Simulation summary

N-on-O substitutional defect near the amorphous Al₂O₃/amorphous InGaZnO₄ heterointerface, depth in a-InGaZnO₄ = 2.5 Å, relative to interface 1 by HISS (remark: one site in one model; includes a wider rearrangement of the stack; the same calculation in HSE06 missed its lab check) -> transition level above valence band of amorphous InGaZnO4 (+1/-1) 2.46 eV
O vacancy in the vicinity of the a-InGaZnO₄/a-SiO₂ interface (model no. 2), d = 4.2 Å from interface 1 into a-InGaZnO₄, local coordination 3 × Ga by r²SCAN (remark: one site in one model; one charge is only metastable; the glass itself may hold the carrier; includes a wider rearrangement of the stack; not converged with the cell's size; a lower structure may be missing; the same calculation in HSE06 missed its lab check) -> transition level above valence band of amorphous InGaZnO4 (+2/+1) 2.40 eV, transition level above valence band of amorphous InGaZnO4 (+2/0) 1.83 eV